Simulation summary

Crystal  Space group  Theory  Energy of mixing from Sn3Si2 and Sn3Ge2 in the Imma structure [meV/atom]
Sn6Si3Ge  Imm2  HSE06  2.799